Calculations on H(i) in Er2MgS4 (space group #227) with the study of a defect (r2SCAN+rVV10, against HSE06's band edges) yield an E_form (mid-gap Fermi level, growth conditions favoring the defect) of 1.30 eV and a ΔE_form(H_i, q = +1) at the VBM of -0.09 eV.

Calculations on Al(i) in chalcopyrite ZnGeSb2 (space group #122) with the study of a defect (r2SCAN, against HSE06's band edges) yield an E_form (mid-gap Fermi level, growth conditions favoring the defect) of 2.36 eV and an interstitial formation energy at mid-gap (elemental reference) of 1.97 eV.

Calculations on vanadium incorporated on the Si sublattice in Cu2ZnSiTe3S (space group #8) with the study of a defect (r2SCAN, against HSE06's band edges) yield an E_form (mid-gap Fermi level, growth conditions favoring the defect) of 0.89 eV and a mid-gap defect formation energy minimised over sites and allowed chemical potentials of 0.89 eV.

With the study of a defect (r2SCAN, against HSE06's band edges), we obtain for H(i) in Ca6Sn2O (space group #225) an E_form (mid-gap Fermi level, growth conditions favoring the defect) of 0.01 eV.

Calculations on O(i) in Sr2La2O5 (space group #64) with the study of a defect (r2SCAN, against HSE06's band edges) yield an E_form (mid-gap Fermi level, growth conditions favoring the defect) of 0.61 eV and an interstitial formation energy at mid-gap (elemental reference) of -0.49 eV.

With the study of a defect (r2SCAN+rVV10, against HSE06's band edges), we obtain for P(Te) in wurtzite cadmium(II) telluride an E_form (mid-gap Fermi level, growth conditions favoring the defect) of 0.48 eV.

With the study of a defect (r2SCAN+rVV10, against HSE06's band edges), we obtain for Cl(i) in InAsSe3 (space group #36) an E_form (mid-gap Fermi level, growth conditions favoring the defect) of 1.96 eV and an interstitial formation energy at mid-gap (elemental reference) of 0.51 eV.

With the study of a defect (r2SCAN, against HSE06's band edges), we obtain for Si on As's site in Ga4As3P (space group P-43m) an E_form (mid-gap Fermi level, growth conditions favoring the defect) of 0.18 eV.